| crystal | symmetry | case | functional | theoretical E_gap [eV] |
|---|---|---|---|---|
| Ga3In3P5As | P3m1 | uniaxial strain ε = +2% along [1-100] | HSE06@PBE | 1.19 |
| SiGe7 | P-4m2 | - | MGGAC | 1.11 |
| Al2Ga2PAs3 | P3m1 | - | PBEsol+D3(BJ) | 1.09 |
| Cu7NaO4 | C2/m | - | PBEsol0 | 3.04 |